First-principles data

compound  symmetry  case  functional  c-axis lattice thermal conductivity at 1000 K from the Boltzmann transport equation with r2SCAN [W/mK]
Zn2GeSiN4  P21  temperature: 1000  DFT-r2SCAN  10.89